Bi 4-mer on clean Si(100) reconstructed p(2×2) with buckled dimers, adsorbed without reacting with the surface by rev-vdW-DF2 (remark: the same calculation in r2SCAN+rVV10 missed its lab check) => energy of the heaped or upright form less the flat-lying form 0.54 eV
H₃PO₄ attack on a GaCl₂(H₂O)-OGa(OH)₂(H₂O) cluster representing Ga₂O₃ with Ga–O bond rupture in aqueous medium, 3 added explicit waters, c(etchant) = 1 mol/L, via initial addition of the new group to the metal by PBE0-D3(BJ)/SMD//B3LYP-D4 (remark: this method missed its lab check; includes the metal's uptake of water; the metal may hold too few waters; forms with a further bridge, which can be much lower, were left out) => Gibbs energy of the reactant complex relative to the separated reactants (25 °C) -8.7 kJ/mol, Gibbs energy of the first transition state relative to the separated reactants (Ga-O forms, 25 °C) 9.3 kJ/mol, Gibbs energy of the second transition state relative to the separated reactants (Ga-O breaks, 25 °C) -1.4 kJ/mol, Gibbs energy of the product complex relative to the separated reactants (25 °C) -29.3 kJ/mol